Calculated properties

r2SCAN meta-GGA gives Ag1 Ti1 V5 W3 (Cmme) (remark: the magnetic order is undecided) a net magnetization of 0.00 μB/atom.

r2SCAN meta-GGA gives Cr1 Hf2 N4 (Pnma) (remark: the magnetic order is undecided) a maximum atomic magnetic moment μ_max of 1.86 Bohr magnetons, a magnetization of 0.32 T, an abs(P(EF)) of 100 % and an energy advantage of parallel spin alignment over the best alternative arrangement of 0.0 meV per magnetic atom.

r2SCAN+rVV10 gives luzonite Ga3AlAs4 (P-43m) a mass per unit volume of 4.93 g/cm^3, a signed distance to the hull of all other phases (positive above) of 3 meV per atom and an atomization energy per atom of 3.61 eV/atom.

r2SCAN meta-GGA predicts that Al4 C5 Zr2 (R-3m) has a shear modulus G of 138 GPa and a modulus of elasticity of 335 GPa.

r2SCAN meta-GGA gives the (110) surface plane of Al4 Fe1 Mn1 (P4/mmm) a work function Φ of 4.35 eV.

HSE06 hybrid DFT predicts that Al2 Ge1 Te2 (P21/m) has a calculated min. direct gap of 2.18 eV and a calculated Eg^SOC of 1.99 eV.

r2SCAN meta-GGA predicts that Ru2 Sc1 Zr1 (Fm-3m) has a formation energy of -0.71 eV/atom.

r2SCAN meta-GGA gives the (010) surface plane of In1 S4 Ta2 (Pmm2) a surface energy of 0.07 J/m².

DFT (PBEsol) gives Ti4Ag2Au3C3 (P63/mmc) an incompressibility of 170 GPa.

HSE06 with spin-orbit coupling where it matters, at 300 K predicts that Be1 S2 Zn1 (Cm) has a density of states effective mass of holes calculated with the HSE06 hybrid functional of 0.91 m_0.

r2SCAN, against HSE06's band edges predicts that interstitial H in NaLi2Sb (Fm-3m) has a donor ionization energy of 0.53 eV, an acceptor charge transition level referenced to the VBM of 0.69 eV, a deepest defect energy level (above the VBM or below the CBM, whichever is closer) of 0.53 eV and an E_f(H_i⁺, EF = E_VBM) of 1.30 eV.

Measurements on GaAs (zincblende, F-43m) find a density of 5.317 g/cm³ and a cohesive energy of 3.25 eV per atom. r2SCAN meta-GGA gives 4H-GaAs (P63mc) a mass per unit volume of 5.28 g/cm^3, a signed distance to the hull of all other phases (positive above) of 5 meV per atom and an atomization energy per atom of 3.30 eV/atom.

r2SCAN+rVV10 predicts that Ga2 K1 S4 Tl1 (C2/c) has a calculated band gap of 2.74 eV.

r2SCAN meta-GGA gives Ho5Ir4Si10 (P4/mbm) a mass per unit volume of 9.30 g/cm^3, a signed distance to the hull of all other phases (positive above) of 20 meV per atom and a density of states at the Fermi level of 0.35 per eV per atom.

r2SCAN meta-GGA gives Y2AgGaO5 (P31m) a shear modulus G of 38 GPa and a modulus of elasticity of 104 GPa.

r2SCAN meta-GGA gives F7 K1 Mg1 Zr1 (Cmcm) a net magnetization of 0.00 μB/atom.

r2SCAN meta-GGA predicts that C1 Ge1 Mo2 (R-3m) has a formation energy of -0.01 eV/atom.

HSE06 hybrid DFT predicts that ordered In0.5Ga0.5P (Pmc21) has a net magnetization of 0.00 μB/atom.

r2SCAN+rVV10 predicts that B4 Cd2 Zr3 (P-3m1) has an incompressibility of 140 GPa.

the study of doping limits (r2SCAN, against HSE06's band edges) gives Mg2 O5 Te1 (Cmcm) a p-type Fermi-level pinning energy above the valence-band maximum of 1.49 eV and an n-type doping limit below the conduction band minimum of 0.29 eV.

r2SCAN meta-GGA gives LaOs3IrAs12 (R-3) a mass per unit volume of 9.50 g/cm^3 and an atomization energy per atom of 4.64 eV/atom.

r2SCAN meta-GGA predicts that B1 Re1 (Pnma) has a mass per unit volume of 16.45 g/cm^3, a signed distance to the hull of all other phases (positive above) of 246 meV per atom, an atomization energy per atom of 6.99 eV/atom and a density of states at the Fermi level of 0.41 per eV per atom.

r2SCAN+rVV10 predicts that a neutral missing tellurium atom (V_Te) in Ba9 Hg2 Te9 (I4/mmm) has a net magnetic moment of the vacancy supercell relative to the pristine supercell of 0.08 Bohr magnetons.

r2SCAN+rVV10 gives zinc-blende Ge0.5Si0.5 a mass per unit volume of 3.95 g/cm^3, a signed distance to the hull of all other phases (positive above) of 13 meV per atom and an atomization energy per atom of 4.43 eV/atom.

r2SCAN+rVV10 gives InGa2AlO6 (Pna21) an incompressibility of 134 GPa.

r2SCAN meta-GGA gives O6 Sr4 Ti1 (R-3c) an incompressibility of 104 GPa.

r2SCAN+rVV10 gives Sc2 Se1 Te2 (Imm2) a mass per unit volume of 5.00 g/cm^3, a signed distance to the hull of all other phases (positive above) of 62 meV per atom and an atomization energy per atom of 4.79 eV/atom.

r2SCAN meta-GGA gives Cr8 O32 Pb7 Po1 (P1) a volume of 14.5 Å^3/atom.

the study of a defect (r2SCAN, against HSE06's band edges) gives arsenic substituting for selenium (As_Se) in Cu4 Se4 Ti1 (I-42m) a defect formation energy E_f (EF at midgap, most favorable chemical potentials) of 0.58 eV.

r2SCAN meta-GGA gives the (100) surface plane of Al39 Hf2 Ti19 (Pmmm) a surface energy of 1.92 J/m².

r2SCAN meta-GGA predicts that the (103) surface plane of Li1 Os4 Ta3 (I4/mmm) has a surface energy of 3.35 J/m².

r2SCAN meta-GGA predicts that a neutral missing oxygen atom (V_O) in CaFe2O4-type strontium indate (oxygen-rich environment) has a ΔEf of 4.68 eV.